Task: estimate the DD-PBE0 on HSE06 geometries result for a N substitutional on O neighboring an Al substitutional on In in bixbyite In2O3 in Ia-3 (charge 0, spin 1/2, on the In site with 6 O at a mean 2.18 Å, about C1 symmetry, nucleus: In with 1 N at 2.16 Å and 5 O at 2.16 to 2.24 Å, 2.16 Å from the atom with the most spin) (remark: the isotropic part lacks core polarization).
Answer: isotropic ¹¹⁵In hyperfine coupling a -198 MHz and axial ¹¹⁵In hyperfine coupling b (A∥ = a + 2b) -1.59 MHz